Simulation summary

compound, space group, system, theory, remark, result
barium chloride, Pnma, "(001) biaxial strain, ε = -3.6%", PET-OMAD-S+D3(BJ) (machine-learned potential), -, ΔE vs. the undeformed cell 13.25 meV per atom; half-trace of the in-plane stress tensor (compression negative) -2.269 GPa
In2TeSe, P63mc, -, r2SCAN+D3(BJ), without LO-TO splitting, ω_max(Γ) 215 cm^-1
C11b FeAl2, -, -, DFT (PBEsol), -, elastic stiffness constant C44 172.8 GPa; isotropic Poisson ratio (VRH) 0.203; polycrystalline longitudinal sound velocity 7.992 km s⁻¹; transverse sound velocity vt of the polycrystalline aggregate 4.881 km s⁻¹; Debye temperature from elastic constants 692.0 K
K4SnS4 (potassium tin sulfide), P-43m, "(001) biaxial strain, ε = +0.75%", DFT (PBE), -, effective mass of electrons 0.42 mₑ
Pt-Ga-Al compound Pt2GaAl2, P3m1, -, MACE-MPA-0 (machine-learned potential), -, minimum optical phonon frequency ω_min at the Γ point (imaginary modes negative) 91.09 cm^-1
Fe-Pd-Pt compound FePdPt2, Pmmm, strained +2.25% in shear between [010] and [100], MACE-MPA-0 (machine-learned potential), -, ΔE vs. the undeformed cell 2.693 meV per atom; shearing stress (τ) 2.573 GPa
KFe2Sb2 (potassium iron antimonide), I4/mmm, -, MACE-MPA-0 (machine-learned potential), -, ΔHf -0.05 eV per atom
orthorhombic ZnGeN2, Pna21, -, PBE+D3, doubtful: it includes the strain energy of another functional's geometry, ΔHf -0.42 eV per atom